compound & symmetry & case & theory & remark & calculated VBM–CBM gap [eV] & experiment \\
\hline
K$_5$CuSb$_2$ & R-3m & - & GW (G₀W₀@PBE) & - & 1.49 & - \\
AgGa$_2$AsTe$_2$ & I-4m2 & - & rMGGAC & - & 0.99 & - \\
Zn$_4$HgO$_5$ & I4/m & - & mBEEF & - & 0.00 & - \\
HfTi$_5$Mo$_2$Ga$_4$ & C2/m & +2.4% biaxial (001) strain at constant perpendicular cell length & HSE06 & - & 0.00 & - \\
BaNiSn$_3$ & I4mm & constrained to the SrNiSn$_3$ lattice & HSE06 & - & 0.00 & - \\
Ba$_4$SbBiO & I4mm & - & mBEEF & - & 1.05 & - \\
IrAgCu$_2$ & P4/mmm & under 10 GPa pressure & HISS & - & 0.00 & - \\
BaHgAsH & P4/nmm & - & mBEEF & doubtful: it relaxed to a cell whose proportions differ from the given one's by over 8% & 0.00 & - \\
zircon-type HfSiO$_4$ & - & biaxially strained by +2% in the (001) plane & HSE06 & - & 6.98 & unstrained HfSiO4 (amorphous): band gap 6.0 eV \\
GaAl2As2Bi & Cm & on the lattice of GaAl2As2Sb & ωB97X & - & 5.19 & - \\
NbRhNi$_4$ & F-43m & - & HISS & - & 0.00 & - \\
Li$_4$ZrS$_4$ & I-42m & - & HSE12s & - & 3.94 & - \\
TlZrS$_2$Cl & P2$_1$/m & - & BEEF-vdW & - & 1.41 & - \\
ScGaZnO4 & R3m & +1.5% biaxial strain in the (0001) plane & HISS & - & 5.17 & - \\
V$_3$Au & Cmmm & - & LDA & - & 0.00 & V3Au (A15, Pm-3n): band gap 0 eV (a metal, no gap) \\
Ag$_3$AlGa$_2$O$_6$ & C2/m & +2% strain along [001], no Poisson relaxation & HSE06 & - & 2.19 & - \\